First-principles data

Q: What does HSE06 on r2SCAN geometries give for a Zn atom (neighbours O at 1.88, 1.93 and 1.95 Å; nearest metal In at 2.73 Å; 1.98 Å from the defect) at an O vacancy (charge +1; the missing O was bonded to 1 In and 3 Zn; nearest metals In at 1.6 Å, Zn at 2.0 Å, Zn at 2.2 Å, Zn at 2.6 Å and Zn at 3.0 Å) in amorphous In-Ga-Zn oxide (In:Ga:Zn = 5:1:6) (remark: a learned potential made the glass; this form is never the stable one in HSE06)?
A: The s-like net spin within the atom's PAW radius is 0.014 electrons, the p-projected spin density integrated over the atomic PAW sphere is 0.030 electrons and the spin-up minus spin-down d occupation in the atom's PAW sphere is 0.019 electrons.

Task: estimate the LAK on r2SCAN geometries result for an O atom (neighbours Zn at 1.97 Å (which has 4 O), In at 2.05 Å (5 O), In at 2.11 Å (6 O); 2.39 Å from the defect) at interstitial H (charge 0; as H on metal; nearest metals Zn at 1.8 Å, Zn at 1.8 Å, In at 2.9 Å, In at 3.0 Å and Zn at 3.2 Å) in amorphous In-Zn-O with In:Zn = 1:1 (remark: a learned potential made the glass; the structure isn't a minimum in HSE06; this form is never the stable one in HSE06).
Answer: s-like net spin within the atom's PAW radius 0.004 electrons and p-projected spin density integrated over the atomic PAW sphere 0.129 electrons

Q: What does DFT-r2SCAN give for an O atom (neighbours Ga at 1.81 Å (which has 4 O), Zn at 1.95 Å (4 O), In at 2.06 Å (4 O); 2.77 Å from the defect) at an O vacancy holding one H (charge 0; as H on metal; the missing O was bonded to 2 Ga and 1 Zn; nearest metals In at 1.9 Å, Zn at 2.2 Å, Ga at 2.7 Å, In at 3.0 Å and Ga at 3.1 Å) in a-In–Ga–Zn–O with cation ratio In:Ga:Zn = 1:1:2 (remark: a learned potential made the glass; it may ionize in a larger cell; this form is never the stable one in HSE06)?
A: The s-like net spin within the atom's PAW radius is 0.008 electrons and the p-projected spin density integrated over the atomic PAW sphere is 0.069 electrons.

Q: What does LAK on r2SCAN geometries give for an In atom (neighbours O at 2.04, 2.06, 2.07, 2.21 and 2.23 Å; nearest metal In at 3.08 Å; 4.57 Å from the defect) at an O vacancy (charge +1; the missing O was bonded to 3 In; nearest metals In at 1.7 Å, In at 2.2 Å, In at 2.3 Å, In at 3.2 Å and In at 3.6 Å) in a-In–Ga–Zn–O with cation ratio In:Ga:Zn = 10:1:1 (remark: a learned potential made the glass; this form is never the stable one in HSE06)?
A: The s-like net spin within the atom's PAW radius is 0.002 electrons, the p-projected spin density integrated over the atomic PAW sphere is 0.002 electrons and the spin-up minus spin-down d occupation in the atom's PAW sphere is 0.001 electrons.

Q: What does DFT-r2SCAN give for an O atom (neighbours Ga at 1.87 Å (which has 4 O), Ga at 1.98 Å (5 O), In at 2.16 Å (5 O); 2.53 Å from the defect) at interstitial H (charge 0; as H on metal; nearest metals In at 2.0 Å, Ga at 2.1 Å, Ga at 2.7 Å, Ga at 2.7 Å and In at 2.8 Å) in non-crystalline InGaZnO4 formed by cooling at 3 kelvin per picosecond (remark: a learned potential made the glass; the structure isn't a minimum in HSE06; this form is never the stable one in HSE06)?
A: The s-like net spin within the atom's PAW radius is 0.002 electrons and the p-projected spin density integrated over the atomic PAW sphere is 0.078 electrons.

Q: What does LAK on r2SCAN geometries give for a Ga atom (neighbours O at 1.83, 1.84, 1.87 and 1.93 Å; nearest metal Zn at 3.07 Å; 4.59 Å from the defect) at an O vacancy (charge +1; the missing O was bonded to 2 Ga and 1 Zn; nearest metals Ga at 1.7 Å, Ga at 2.9 Å, Zn at 3.0 Å, Ga at 3.0 Å and Ga at 3.7 Å) in amorphous Ga-Zn oxide (Ga:Zn = 1:1) (remark: a learned potential made the glass; this form is never the stable one in HSE06)?
A: The s-like net spin within the atom's PAW radius is 0.004 electrons, the p-projected spin density integrated over the atomic PAW sphere is 0.002 electrons and the spin-up minus spin-down d occupation in the atom's PAW sphere is 0.001 electrons.

Task: estimate the LAK on r2SCAN geometries result for a Ga atom (neighbours O at 1.81, 1.83, 1.89 and 1.89 Å; nearest metal Ga at 2.99 Å; 4.85 Å from the defect) at an O vacancy holding one H (charge 0; as H on metal; the missing O was bonded to 2 Ga; nearest metals Ga at 1.6 Å, Ga at 1.9 Å, Ga at 2.6 Å, In at 3.2 Å and Ga at 3.5 Å) in amorphous In-Ga-O with In:Ga = 1:2 (remark: a learned potential made the glass; it may ionize in a larger cell; this form is never the stable one in HSE06).
Answer: s-like net spin within the atom's PAW radius 0.004 electrons, p-projected spin density integrated over the atomic PAW sphere 0.003 electrons and spin-up minus spin-down d occupation in the atom's PAW sphere 0.001 electrons

Task: estimate the LAK on r2SCAN geometries result for an In atom (neighbours O at 1.99, 2.02, 2.10 and 2.10 Å; nearest metal Zn at 3.17 Å; 3.18 Å from the defect) at interstitial H (charge 0; as H on metal; nearest metals Zn at 1.7 Å, Zn at 2.8 Å, Ga at 2.9 Å, In at 3.2 Å and In at 3.3 Å) in amorphous In-Ga-Zn oxide (In:Ga:Zn = 2:1:2) (remark: a learned potential made the glass; the structure isn't a minimum in HSE06; this form is never the stable one in HSE06).
Answer: s-like net spin within the atom's PAW radius -0.001 electrons, p-projected spin density integrated over the atomic PAW sphere -0.001 electrons and spin-up minus spin-down d occupation in the atom's PAW sphere 0.000 electrons

Task: estimate the LAK on r2SCAN geometries result for an In atom (neighbours O at 2.10, 2.14, 2.16, 2.16, 2.17 and 2.34 Å; nearest metal Ga at 2.95 Å; 4.62 Å from the defect) at an O vacancy (charge +1; the missing O was bonded to 3 Ga; nearest metals Ga at 1.5 Å, Ga at 2.4 Å, Ga at 2.7 Å, Ga at 2.8 Å and Ga at 3.1 Å) in amorphous In-Ga-O with In:Ga = 1:5 (remark: a learned potential made the glass; it may ionize in a larger cell; this form is never the stable one in HSE06).
Answer: s-like net spin within the atom's PAW radius 0.011 electrons, p-projected spin density integrated over the atomic PAW sphere 0.004 electrons and spin-up minus spin-down d occupation in the atom's PAW sphere 0.001 electrons

Q: What does LAK on r2SCAN geometries give for a Ga atom (neighbours O at 1.90, 1.92, 1.95, 1.99 and 2.01 Å; nearest metal Ga at 2.83 Å; 4.2 Å from the defect) at interstitial H (charge 0; as H on metal; nearest metals Ga at 1.8 Å, Ga at 2.2 Å, Ga at 2.6 Å, Ga at 2.8 Å and Ga at 3.4 Å) in amorphous Ga2O3 (remark: a learned potential made the glass; this form is never the stable one in HSE06)?
A: The s-like net spin within the atom's PAW radius is 0.001 electrons, the p-projected spin density integrated over the atomic PAW sphere is 0.001 electrons and the spin-up minus spin-down d occupation in the atom's PAW sphere is 0.001 electrons.

Task: estimate the LAK on r2SCAN geometries result for an O atom (neighbours Ga at 1.84 Å (which has 4 O), Ga at 1.91 Å (4 O), Zn at 2.15 Å (4 O); 1.6 Å from the defect) at an O vacancy (charge +1; the missing O was bonded to 3 Ga; nearest metals Ga at 1.6 Å, Ga at 2.0 Å, Ga at 2.1 Å, Zn at 3.1 Å and Ga at 3.1 Å) in amorphous Ga-Zn oxide (Ga:Zn = 5:1) (remark: a learned potential made the glass; this form is never the stable one in HSE06).
Answer: s-like net spin within the atom's PAW radius 0.006 electrons and p-projected spin density integrated over the atomic PAW sphere 0.051 electrons

Task: estimate the DFT-r2SCAN result for an O atom (neighbours Zn at 1.97 Å (which has 5 O), In at 2.06 Å (3 O), In at 2.28 Å (6 O); 3.36 Å from the defect) at an O vacancy (charge +1; the missing O was bonded to 2 In and 2 Zn; nearest metals In at 1.8 Å, In at 2.3 Å, Zn at 2.5 Å, Zn at 2.9 Å and Zn at 2.9 Å) in amorphous In-Zn-O with In:Zn = 1:3 (remark: a learned potential made the glass; it may ionize in a larger cell; this form is never the stable one in HSE06).
Answer: s-like net spin within the atom's PAW radius 0.005 electrons and p-projected spin density integrated over the atomic PAW sphere 0.072 electrons

Task: estimate the HSE06 on r2SCAN geometries result for a Zn atom (neighbours O at 1.90, 1.91, 2.07 and 2.42 Å; nearest metal Zn at 2.85 Å; 2.22 Å from the defect) at an O vacancy (charge +1; the missing O was bonded to 1 In, 1 Ga and 2 Zn; nearest metals Ga at 1.9 Å, Zn at 2.2 Å, Zn at 2.2 Å, In at 2.9 Å and Ga at 3.2 Å) in a-In–Ga–Zn–O with cation ratio In:Ga:Zn = 4:2:3 (remark: a learned potential made the glass; this form is never the stable one in HSE06).
Answer: s-like net spin within the atom's PAW radius 0.011 electrons, p-projected spin density integrated over the atomic PAW sphere 0.020 electrons and spin-up minus spin-down d occupation in the atom's PAW sphere 0.007 electrons

Task: estimate the DFT-r2SCAN result for an In atom (neighbours O at 2.02, 2.11, 2.12 and 2.18 Å; nearest metal Ga at 3.12 Å; 2.41 Å from the defect) at an O vacancy (charge +1; the missing O was bonded to 3 In; nearest metals In at 2.1 Å, In at 2.3 Å, In at 2.4 Å, In at 2.8 Å and Ga at 3.7 Å) in amorphous In-Ga-O with In:Ga = 3:1 (remark: a learned potential made the glass; it may ionize in a larger cell; this form is never the stable one in HSE06).
Answer: s-like net spin within the atom's PAW radius 0.014 electrons, p-projected spin density integrated over the atomic PAW sphere 0.007 electrons and spin-up minus spin-down d occupation in the atom's PAW sphere 0.003 electrons

Task: estimate the LAK on r2SCAN geometries result for a Zn atom (neighbours O at 1.91, 1.98, 1.99 and 2.32 Å; nearest metal Ga at 2.91 Å; 4.74 Å from the defect) at an O vacancy holding one H (charge 0; as H on metal; the missing O was bonded to 2 In, 1 Ga and 1 Zn; nearest metals In at 2.0 Å, In at 2.0 Å, In at 2.6 Å, In at 3.3 Å and Ga at 3.5 Å) in a-In–Ga–Zn–O with cation ratio In:Ga:Zn = 5:1:3 (remark: a learned potential made the glass; the structure isn't a minimum in HSE06; it may ionize in a larger cell; this form is never the stable one in HSE06).
Answer: s-like net spin within the atom's PAW radius 0.009 electrons, p-projected spin density integrated over the atomic PAW sphere 0.004 electrons and spin-up minus spin-down d occupation in the atom's PAW sphere -0.001 electrons

Q: What does DFT-r2SCAN give for an In atom (neighbours O at 2.01, 2.06, 2.20, 2.22 and 2.36 Å; nearest metal In at 3.08 Å; 2.27 Å from the defect) at an O vacancy (charge +1; the missing O was bonded to 1 In, 1 Ga and 2 Zn; nearest metals Ga at 1.8 Å, In at 2.3 Å, Zn at 2.3 Å, Zn at 2.5 Å and Zn at 3.4 Å) in a-In–Ga–Zn–O with cation ratio In:Ga:Zn = 4:1:1 (remark: a learned potential made the glass; it may ionize in a larger cell; this form is never the stable one in HSE06)?
A: The s-like net spin within the atom's PAW radius is 0.008 electrons, the p-projected spin density integrated over the atomic PAW sphere is 0.014 electrons and the spin-up minus spin-down d occupation in the atom's PAW sphere is 0.009 electrons.

Q: What does HSE06 on r2SCAN geometries give for a Ga atom (neighbours O at 1.85, 1.86 and 1.91 Å; nearest metal Zn at 3.07 Å; 1.67 Å from the defect) with the most spin in its sphere at an O vacancy (charge +1; the missing O was bonded to 1 Ga and 2 Zn; nearest metals Ga at 1.7 Å, Zn at 2.0 Å, Zn at 2.1 Å, Zn at 3.0 Å and Ga at 3.5 Å) in a-In–Ga–Zn–O with cation ratio In:Ga:Zn = 2:1:3 (remark: a learned potential made the glass; this form is never the stable one in HSE06)?
A: The s-like net spin within the atom's PAW radius is 0.107 electrons, the p-projected spin density integrated over the atomic PAW sphere is 0.110 electrons and the spin-up minus spin-down d occupation in the atom's PAW sphere is 0.006 electrons.

Task: estimate the LAK on r2SCAN geometries result for an O atom (neighbours In at 2.18 Å (which has 5 O), In at 2.19 Å (6 O), In at 2.25 Å (5 O), In at 2.42 Å (6 O); 3.49 Å from the defect) at an O vacancy (charge +1; the missing O was bonded to 1 In and 2 Zn; nearest metals Zn at 1.8 Å, In at 2.0 Å, Zn at 2.3 Å, In at 3.1 Å and In at 3.6 Å) in amorphous In-Zn-O with In:Zn = 5:1 (remark: a learned potential made the glass; it may ionize in a larger cell; this form is never the stable one in HSE06).
Answer: s-like net spin within the atom's PAW radius 0.004 electrons and p-projected spin density integrated over the atomic PAW sphere 0.050 electrons

Task: estimate the HSE06 on r2SCAN geometries result for a Zn atom (neighbours O at 1.94, 1.95, 1.98 and 2.04 Å; nearest metal Zn at 2.76 Å; 2.41 Å from the defect) at interstitial H (charge 0; as H on metal; nearest metals Zn at 1.8 Å, Zn at 2.3 Å, Zn at 2.4 Å, Ga at 2.7 Å and Ga at 2.8 Å) in amorphous Ga-Zn-O with Ga:Zn = 1:2 (remark: a learned potential made the glass; the structure isn't a minimum in HSE06; this form is never the stable one in HSE06).
Answer: s-like net spin within the atom's PAW radius -0.002 electrons, p-projected spin density integrated over the atomic PAW sphere -0.002 electrons and spin-up minus spin-down d occupation in the atom's PAW sphere 0.006 electrons

Q: What does HSE06 on r2SCAN geometries give for a Ga atom (neighbours O at 1.85, 1.87, 1.88 and 1.95 Å; nearest metal Ga at 2.93 Å; 5.34 Å from the defect) at an O vacancy (charge +1; the missing O was bonded to 3 Ga; nearest metals Ga at 1.8 Å, Ga at 2.4 Å, Ga at 2.8 Å, Ga at 2.9 Å and Ga at 3.1 Å) in amorphous In-Ga-Zn oxide (In:Ga:Zn = 1:4:1) (remark: a learned potential made the glass; this form is never the stable one in HSE06)?
A: The s-like net spin within the atom's PAW radius is 0.002 electrons, the p-projected spin density integrated over the atomic PAW sphere is 0.002 electrons and the spin-up minus spin-down d occupation in the atom's PAW sphere is 0.000 electrons.

Q: What does DFT-r2SCAN give for an In atom (neighbours O at 2.05, 2.09, 2.12, 2.18 and 2.19 Å; nearest metal Ga at 3.12 Å; 4.66 Å from the defect) at an O vacancy (charge +1; the missing O was bonded to 3 Ga; nearest metals Ga at 1.8 Å, Ga at 2.5 Å, Ga at 2.7 Å, In at 3.0 Å and Ga at 3.3 Å) in amorphous In-Ga oxide (In:Ga = 1:1) (remark: a learned potential made the glass; it may ionize in a larger cell; this form is never the stable one in HSE06)?
A: The s-like net spin within the atom's PAW radius is 0.006 electrons, the p-projected spin density integrated over the atomic PAW sphere is 0.002 electrons and the spin-up minus spin-down d occupation in the atom's PAW sphere is 0.001 electrons.

Q: What does HSE06 on r2SCAN geometries give for an O atom (neighbours Ga at 1.85 Å (which has 4 O), Ga at 1.86 Å (3 O), Zn at 2.02 Å (4 O); 3.07 Å from the defect) at an O vacancy (charge +1; the missing O was bonded to 3 Ga; nearest metals Ga at 1.7 Å, Ga at 2.7 Å, Ga at 3.2 Å, Zn at 3.3 Å and Zn at 3.4 Å) in a-In–Ga–Zn–O with cation ratio In:Ga:Zn = 1:2:1 (remark: a learned potential made the glass; this form is never the stable one in HSE06)?
A: The s-like net spin within the atom's PAW radius is 0.008 electrons and the p-projected spin density integrated over the atomic PAW sphere is 0.061 electrons.

Q: What does DFT-r2SCAN give for an In atom (neighbours O at 2.04, 2.14, 2.15 and 2.16 Å; nearest metal In at 3.21 Å; 2.18 Å from the defect) at an O vacancy (charge +1; the missing O was bonded to 4 In; nearest metals In at 2.0 Å, In at 2.2 Å, In at 2.3 Å, In at 2.7 Å and In at 3.4 Å) in amorphous In2O3 (remark: a learned potential made the glass; it may ionize in a larger cell; this form is never the stable one in HSE06)?
A: The s-like net spin within the atom's PAW radius is 0.029 electrons, the p-projected spin density integrated over the atomic PAW sphere is 0.024 electrons and the spin-up minus spin-down d occupation in the atom's PAW sphere is 0.007 electrons.

Task: estimate the LAK on r2SCAN geometries result for an In atom (neighbours O at 2.12, 2.16, 2.20 and 2.27 Å; nearest metal Ga at 3.18 Å; 2.02 Å from the defect) with the most spin in its sphere at an O vacancy (charge +1; the missing O was bonded to 2 In and 1 Ga; nearest metals In at 2.0 Å, In at 2.1 Å, Ga at 2.8 Å, Zn at 3.7 Å and Ga at 3.8 Å) in amorphous In-Ga-Zn oxide (In:Ga:Zn = 2:1:1) (remark: a learned potential made the glass; this form is never the stable one in HSE06).
Answer: s-like net spin within the atom's PAW radius 0.140 electrons, p-projected spin density integrated over the atomic PAW sphere 0.095 electrons and spin-up minus spin-down d occupation in the atom's PAW sphere -0.003 electrons

Q: What does LAK on r2SCAN geometries give for a Zn atom (neighbours O at 1.94, 1.95, 2.02 and 2.05 Å; H at 1.85 Å; nearest metal Zn at 2.75 Å; 1.85 Å from the defect) at interstitial H (charge 0; as H on metal; nearest metals Zn at 1.8 Å, Zn at 1.9 Å, Zn at 2.4 Å, In at 2.6 Å and In at 2.9 Å) in amorphous In-Zn-O with In:Zn = 2:1 (remark: a learned potential made the glass; the structure isn't a minimum in HSE06; this form is never the stable one in HSE06)?
A: The s-like net spin within the atom's PAW radius is -0.012 electrons, the p-projected spin density integrated over the atomic PAW sphere is -0.006 electrons and the spin-up minus spin-down d occupation in the atom's PAW sphere is 0.058 electrons.

Q: What does DFT-r2SCAN give for a Ga atom (neighbours O at 1.82, 1.83 and 1.90 Å; H at 1.63 Å; nearest metal In at 3.04 Å; 1.63 Å from the defect) at an O vacancy holding one H (charge 0; as H on metal; the missing O was bonded to 2 In and 1 Ga; nearest metals In at 1.7 Å, In at 2.0 Å, Ga at 2.2 Å, Zn at 3.4 Å and Zn at 3.5 Å) in a-In–Ga–Zn–O with cation ratio In:Ga:Zn = 1:3:2 (remark: a learned potential made the glass; this form is never the stable one in HSE06)?
A: The s-like net spin within the atom's PAW radius is 0.008 electrons, the p-projected spin density integrated over the atomic PAW sphere is 0.019 electrons and the spin-up minus spin-down d occupation in the atom's PAW sphere is 0.006 electrons.

Task: estimate the LAK on r2SCAN geometries result for a Zn atom (neighbours O at 1.94, 2.04, 2.06 and 2.16 Å; nearest metal Ga at 3.02 Å; 4.23 Å from the defect) at an O vacancy (charge +1; the missing O was bonded to 1 Ga and 2 Zn; nearest metals Ga at 1.6 Å, Zn at 1.7 Å, Zn at 2.6 Å, Ga at 3.0 Å and Zn at 3.7 Å) in a-In–Ga–Zn–O with cation ratio In:Ga:Zn = 1:3:6 (remark: a learned potential made the glass; this form is never the stable one in HSE06).
Answer: s-like net spin within the atom's PAW radius 0.001 electrons, p-projected spin density integrated over the atomic PAW sphere 0.000 electrons and spin-up minus spin-down d occupation in the atom's PAW sphere 0.002 electrons

Task: estimate the HSE06 on r2SCAN geometries result for a Ga atom (neighbours O at 1.81, 1.82 and 1.83 Å; nearest metal Ga at 2.75 Å; 1.76 Å from the defect) at an O vacancy (charge +1; the missing O was bonded to 2 Ga and 1 Zn; nearest metals Ga at 1.8 Å, Ga at 1.8 Å, Zn at 2.7 Å, Ga at 3.5 Å and Zn at 3.5 Å) in a-In–Ga–Zn–O with cation ratio In:Ga:Zn = 2:3:1 (remark: a learned potential made the glass; this form is never the stable one in HSE06).
Answer: s-like net spin within the atom's PAW radius 0.036 electrons, p-projected spin density integrated over the atomic PAW sphere 0.079 electrons and spin-up minus spin-down d occupation in the atom's PAW sphere 0.016 electrons